DFT results

AlMoPt (F$\bar{4}$3m, cubic) | DFT-r2SCAN (remark: the magnetic order is undecided) | magnetic moment: 0.3 μB per atom
MnCoAl2 (P4/mmm) | phonons alone in PBEsol, with the spins held in order, at 300 K | phonon-limited resistivity at 300 K: 9.86 μΩ cm | phonon-limited mean free path of electrons at 300 K: 24.6 nm
Li$_{5}$NbSi$_{2}$O$_{9}$·H$_{2}$O (P1, triclinic) | DFT-r2SCAN | volume: 9 Å³ per atom
GeTe$_{4}$Zr (Cmc2$_{1}$, orthorhombic) | r²SCAN+D4 | density-of-states mass of the electrons: 0.70 mₑ | electrons' least distance to the next band, among the states near their edge: 0.00 eV | electron mass in the lightest direction: 0.34 mₑ | electron mass in the heaviest direction: 0.55 mₑ | electrons' distance to the next band at their edge: 0.00 eV | density-of-states mass of the holes: 0.53 mₑ